r2SCAN+rVV10 run on wurtzite GaN alloyed with Sc at 25% of the cation sites, (0001) film at 0% biaxial strain, one quasi-random Ga36Sc12N48 cell finished: mean Bader charge of Ga = 1.65 e, mean Bader charge of Sc = 1.90 e, mean Bader charge of N = -1.71 e